Calculated properties

Q: What does DLPNO-CCSD(T)/CBS//B3LYP-D4 plus ωB97M-V/SMD solvation give for the breaking of the silicon-silicon bond in SiHF2-SiH3 (a molecular model of silicon) by the NH2O⁻ ion in water (1 M etchant, 3 more waters treated explicitly, associative channel, distinct from the lowest-lying path found) (remark: this method missed its lab check; rough, as a constrained structure stands in for a saddle)?
A: The Δ‡G at 25 °C (greatest increase from the reactants or any preceding local minimum) is 53.1 kJ mol⁻¹.

Task: estimate the r2SCAN ΔSCF on r2SCAN+rVV10 geometries result for an O atom (in a molecule with no bond to the surface; bonded to P; accepting an H bond from O) of intact adsorbed BuPO3H2 on TMS-functionalized α-cristobalite SiO2(101) with 2.4 O-TMS and 2.4 OH per nm² (θ = 0.61 nm⁻²) (remark: not checked against measurements; one of several forms of this termination).
Answer: core-level O 1s binding-energy shift (relative to O bonded to P in gaseous BuPO3H2) -0.88 eV, initial-state part of the O 1s shift (relative to O bonded to P in gaseous BuPO3H2) 0.18 eV and final-state (screening) part of the O 1s shift (relative to O bonded to P in gaseous BuPO3H2) -1.06 eV

Q: What does r²SCAN give for brittle cleavage along a (10-10) sheet of Y solutes occupying Ga lattice sites in GaN (gallium nitride) (P63mc, no. 186) (WZ phase, Y coverage of the plane 1.51 nm⁻² = 1 per 4 primitive surface cells, cell charge q = 0, interlayer distance at the cut 1.84 Å, both surfaces Ga–N terminated)?
A: The energy per unit area to pull the two halves far apart without relaxation is 4.547 J/m^2.

Q: What does HISS give for a near-interface interstitial H atom in the HfO2-on-GaN(0001) stack (interface 1: Ga-polar GaN (0001) vs. amorphous HfO2, site 3.9 Å inside the HfO2, bonded to 1 O when charged +1, to 3 Hf when charged -1, Fermi level at the GaN valence-band top, with respect to H2 molecules) (remark: one site in one model; its depth differs with its charge; not checked against measurements)?
A: The defect formation energy E_f for q = -1 is 3.08 eV.

Q: What does GGA-PBEsol give for the band of the rock of CH3 bonded to N (the highest in wavenumber of 4 such; one mode per cell) at the reacting site before the step NMe2* → NMe* + CH3* (earlier: NMe2 is adsorbed alone) on bare Mo(110) surface (in-plane cell area of 1.1 nm²) (remark: such values missed their lab check in r2SCAN+rVV10)?
A: The ω_harm is 1147 cm^-1.

Task: estimate the r²SCAN result for a Ga atom (neighbours O at 1.89, 1.93, 1.96 and 2.01 Å; H at 1.66 Å; nearest metal Ga at 2.68 Å; 1.66 Å from the defect) at interstitial H (charge -1; as H on metal; nearest metals Ga at 1.7 Å, Ga at 1.9 Å, Ga at 2.8 Å, Ga at 3.2 Å and Ga at 3.3 Å) in non-crystalline Ga2O3 (remark: not checked against measurements; a learned potential made the glass; usually not the lowest form at this charge; without the cell's charged background, about 0.2 eV higher per unit of positive charge; with the core hole its sign may differ).
Answer: initial-state ΔBE(Ga 1s) vs. the Ga mean in the defect-free film -0.33 eV and initial-state Ga 1s core-level binding energy shift relative to the same atom in the defect-free structure -0.49 eV

Task: estimate the r²SCAN result for a titanium–hydrogen defect pair (Ti_Hf–H_i) in polar orthorhombic hafnium oxide (Pca21, no. 29) (ground-state structure at each charge state q) (remark: the supercell may bias an open shell's anisotropy; not checked against measurements).
Answer: minimum eigenvalue of the elastic dipole tensor P(q = -2), electron chemical potential at the VBM (positive for a defect that expands the host) -2.3 eV, middle principal elastic dipole moment at charge -2, Fermi level at VBM (sign convention: positive expands the crystal) 6.6 eV and P_1 in the -2 charge state for E_F = E_v (elastic dipole principal values ordered P_1 ≥ P_2 ≥ P_3, positive for dilatation of the crystal) 10.1 eV

Task: estimate the RPBE on r2SCAN geometries result for iridium diffusion by exchange with a vacancy in Zr (zirconium) (P63/mmc, no. 194) (Zr-site substitutional–vacancy pair, vacancy also on the Zr site) (remark: the same calculation in r2SCAN missed its lab check on differences between solutes).
Answer: Q with thermal equilibrium vacancies 2.72 eV and diffusion activation energy at constant vacancy concentration 0.66 eV